Compound & Symmetry & Case & Theory & Remark & Surface energy σ [J/m^2] \\
\hline
MgBe13Te14(10-10) & P3, no. 143 & - & r²SCAN & - & 0.37 \\
tantalum disilicide (TaSi2) & I4/mmm, no. 139 & (103) surface & r²SCAN & - & 2.03 \\
Ni3Be2Si(11-20) & P-3m1, no. 164 & non-spin-polarized & r²SCAN & - & 1.96 \\
BiSn3Te2(10-11) & P-3m1, no. 164 & - & r²SCAN+rVV10 & - & 0.33 \\
Rh3Sn2Bi(0001) & P6/mmm, no. 191 & - & r²SCAN & - & 1.30 \\
Y7Cu2P3S5(10-16) & P3m1, no. 156 & - & r²SCAN & - & 0.76 \\
RuIr2ZnGa2Ge2(103) & Pnn2, no. 34 & - & GGA-PBEsol & may be polar & 1.64 \\
Ba2PbTiO6(211) & P4mm, no. 99 & - & r²SCAN & may be polar & 1.15 \\
TaBeB(11-21) & P-6m2, no. 187 & - & r²SCAN & - & 3.93 \\
lead metaniobate (PbNb2O6) & Amm2, no. 38 & (011) surface & r²SCAN+rVV10 & - & 0.87 \\
strontium hafnium selenide (SrHfSe3) & P63/mmc, no. 194 & (21-30) surface & r²SCAN+rVV10 & perhaps lowered by a distortion & 0.30 \\
CoScTe(331) & F-43m, no. 216 & non-spin-polarized & GGA-PBEsol & may be polar & 1.48 \\